Calculated properties

amorphous InGaZnO_x (In/Ga/Zn molar ratio 2/3/1), In atom (bonded to 5 O and 1 H; to 6 O without the defect; 2.17 Å from the defect) at interstitial H (charge -1; as H on metal; nearest metals Zn at 1.7 Å, Ga at 2.0 Å, In at 2.2 Å, In at 2.3 Å and Zn at 2.9 Å) by LAK on r2SCAN geometries (remark: such values missed their lab check, which had only other elements; a learned potential made the glass; usually not the lowest form at this charge) -> QCC C_Q for In-115 -274 MHz
amorphous In-Ga-Zn oxide (In:Ga:Zn = 3:1:1), In atom (bonded to 5 O and 1 H; to 5 O without the defect; 2.29 Å from the defect) at interstitial H (charge -1; as H on metal; nearest metals Zn at 1.6 Å, In at 1.9 Å, In at 2.3 Å, Zn at 3.0 Å and Zn at 3.5 Å) by LAK on r2SCAN geometries (remark: such values missed their lab check, which had only other elements; a learned potential made the glass; usually not the lowest form at this charge) -> QCC C_Q for In-115 -183 MHz
amorphous In-Zn oxide (In:Zn = 5:1), In atom (bonded to 5 O; 2.81 Å from the defect) at interstitial H (charge -1; as H on metal; nearest metals In at 1.8 Å, Zn at 1.9 Å, In at 2.8 Å, Zn at 2.9 Å and In at 2.9 Å) by LAK on r2SCAN geometries (remark: such values missed their lab check, which had only other elements; a learned potential made the glass; usually not the lowest form at this charge) -> QCC C_Q for In-115 102 MHz
non-crystalline In-Ga oxide of metal composition In:Ga = 3:1, In atom (bonded to 6 O; to 7 O without the defect; 3.25 Å from the defect) at an O vacancy with one H 3.7 Å away (charge -1; as H on metal; the missing O was bonded to 2 In and 1 Ga; the metals nearest to the vacant site are In at 2.0 Å, In at 2.0 Å, In at 3.4 Å, In at 3.4 Å and In at 3.5 Å) by HSE06 on r2SCAN geometries (remark: such values missed their lab check, which had only other elements; a learned potential made the glass; metals trap two of the electrons, and in HSE06 such forms are almost never as stable as charge +1) -> QCC C_Q for In-115 166 MHz